| formula | symmetry | system | theory | remark | result |
|---|---|---|---|---|---|
| FeLa₂Mn₃Si₄ | P4̄m2 | - | r²SCAN | - | total magnetic moment per atom 0.27 μ_B/atom |
| 12R-Ba₄O₁₂Ru₃Zr | - | - | r²SCAN | the magnetic order is undecided | total magnetic moment per atom 0.00 μ_B/atom |
| (415̄0)-oriented Ag₆In surface | R3̄ | - | r²SCAN | - | surface formation energy 0.86 J/m^2 |
| Ti3InO | Cmcm | - | Meep, on r²SCAN | - | extinction ratio of the wire grid at 248 nm 26.5 dB; transmission of the wire grid at 248 nm 45 % |
| AlMg₆O₈ | Fm3̄m | - | r²SCAN+rVV10 | - | ρ_calc 3.47 g/cm^3; ΔE vs. competing phases 112 meV per atom; cohesive energy E_c 5.38 eV/atom; electronic density of states at the Fermi level N(E_F) 0.39 per eV per atom |
| AlSe₆Y₃ | Cmc2₁ | - | r²SCAN+rVV10 | - | ρ_calc 4.94 g/cm^3; ΔE vs. competing phases 4 meV per atom; cohesive energy E_c 5.18 eV/atom |
| AsInSe | Pm | wavelength: 850, thickness: 600, diameter: 5, bias: 1.2, gap: HSE06, bands: hse06 | HSE06, with r²SCAN's spin-orbit correction | - | calculated bandgap of the photodiode absorber 1.46 eV |
| Ba₃Sn₅ | Cmcm | - | the Boltzmann equation for a metal (r²SCAN, scaled by Ziman's formula, with PBEsol's spin-orbit correction) | - | electrical resistivity due to phonon scattering at 77 K in the Ziman approximation, using r2SCAN with any correction for spin-orbit interaction 31.75 micro-ohm cm |
| Ba₉Ca₃Fe₈La₄O₃₀ | P1 | - | r²SCAN+U | - | calculated band gap 2.74 eV |
| SrCd3O4 | Imm2 | - | r²SCAN | - | total magnetic moment per atom 0.00 μ_B/atom |
| (011̄2)-oriented F₆IrZn surface | R3̄ | - | r²SCAN | - | surface formation energy 0.34 J/m^2 |
| barium ditelluride (BaTe₂) | I4/mcm | - | Boltzmann equation in r²SCAN | - | off-diagonal fraction κ_OD/κ_L at 300 K (BTE, r2SCAN) 7.00 %; ratio of the largest to the smallest principal lattice thermal conductivity at 300 K calculated with r2SCAN 1.02; κ_lat along the lowest-conductivity axis (T = 300 K, r²SCAN) 1.40 W m⁻¹ K⁻¹; r2SCAN average phonon linewidth-to-frequency ratio at 300 K 2.7 %; r2SCAN BTE lattice thermal conductivity at 300 K, averaged over x, y and z 1.42 W m⁻¹ K⁻¹ |
| AlO₆Sc₃ | Cmc2₁ | temperature: 300 | PBEsol | - | κ_L along the c axis at 300 K from the phonon BTE with PBEsol 5.72 W m⁻¹ K⁻¹ |
| V3MoO6 | R32 | - | HSE06 | - | calculated band gap 0.65 eV |
| Cs₂F₁₂Ga₃Li | R3̄m | - | r²SCAN0 | - | formation energy from the elements -3.14 eV/atom |
| B₂BaO₆Zn₂ | P2₁2₁2₁ | wavelength: 193, thickness: 1000, diameter: 30, bias: 2, gap: HSE06, bands: semilocal | HSE06, with r²SCAN's spin-orbit correction | - | calculated bandgap of the photodiode absorber 5.20 eV |